Simulation summary

crystal & space group & theory & remark & ΔH_mix relative to Pd₃Te₄ (R3̄m) and Pd₃Se₄ (R3̄m) [meV/atom] \\
\hline
Pd₃Te₂Se₂ & Cm & vdW-DF-cx & doubtful: it includes the strain energy of another functional's geometry & -0.301 \\
Pd₃Te₃Se & Cm & PET-MAD-S 1.6 (machine-learned potential) & doubtful: it includes the strain energy of another functional's geometry & 1.784 \\